crystal, system, functional, remark, "O vacancy filling energy relative to ½F2 (q = 0 empty, q = +1 filled, E_F at the CBM, negative if exothermic) [eV]", "O vacancy filling energy relative to ½F2 (q = +2 empty, q = +1 filled, E_F at the CBM, negative if exothermic) [eV]"
"fluorine-on-oxygen substitutional defect in InGaZnO4 (amorphous, low density, 5.53 g/cm³)", "O site with Ga–O = 1.83 Å, Zn–O = 1.98, 2.49 Å and In–O = 2.16 Å before defect formation", HISS, a learned potential made the glass; not checked against measurements; one site in one model, -4.49, -6.05